First-principles data

Crystal	System	Functional	Net spin on all the Hf atoms [electrons]	Net spin on all the La atoms [electrons]	Net spin on all the Nb atoms [electrons]	Net spin on all the O atoms [electrons]
monoclinic hafnium oxide	Nb_Hf-La_Hf complex, charge -1, spin 1/2, about C1 symmetry	r²SCAN on HSE06 geometries	0.06	0.00	0.73	0.21